[DFT-r2SCAN] non-crystalline InGaZnO₄, O atom (bonded to 1 In, 1 Ga and 1 Zn; to 3 In, 1 Ga and 1 Zn without the defect; 2.39 Å from the defect) at an O vacancy (charge +2; the missing O was bonded to 2 In and 1 Zn; nearest metals Zn at 2.1 Å, In at 2.2 Å, In at 2.4 Å, Ga at 3.1 Å and Ga at 3.4 Å) (remark: not checked against measurements; a learned potential made the glass; without the cell's charged background, about 0.2 eV higher per unit of positive charge; with the core hole its sign may differ): O 1s binding energy shift in the initial-state approximation, relative to the O mean in the pristine film = 0.75 eV, ΔE_B(O 1s, initial state) with respect to the same site in the defect-free cell = 0.65 eV